DFT results

r2SCAN predicts that a neutral rubidium vacancy (12-fold site) in Be2F8NaRb3 (space group P-3m1, trigonal) (28-atom cell) has an avg. 1NN radial relaxation around the defect (+ outward, − inward) of 0.084 Å and a largest displacement of a host atom of 0.247 Å.
PBEsol predicts that AlB2-type B2Mo has a DOS within ~0.4 eV of EF of 0.479 states/eV per atom.
HSE06 predicts that oxygen incorporated on the fluorine sublattice in F6NaRh (space group Fm-3m, cubic) (4.17% O) has a total spin magnetic moment of the cell of 9 μB and a largest on-site spin moment of 1.358 μB.
HSE06 gives Cu3NiO14V4 (space group P1, triclinic) an effective mass of electrons of 3.93 m_e.